We ran PBEsol ΔSCF on r2SCAN+rVV10 geometries on a surface Hf atom (bonded to 6 O, and to F of the adsorbate; 1.2 Å below the adsorbate-free surface's top heavy atom) beside intact adsorbed hexafluoroacetylacetone (enol) on hydroxyl-covered monoclinic HfO2(001) with a bridging OH density of 7.6 × 10¹⁴ cm⁻² (adsorbate coverage of 0.95 per nm²) (remark: its lab check passed, but had no case like this; at best metastable, as a reacted form is lower; less sure for a transition metal in a compound) and found that its XPS chemical shift of Hf 4f7/2 from the substrate component is 0.49 eV.